## beta-SnSe, -1.5% biaxial strain in the (001) plane
r²SCAN+rVV10 results
remark: doubtful: the gap is so narrow that the bands may be inverted
effective mass of electrons: 0.18 mₑ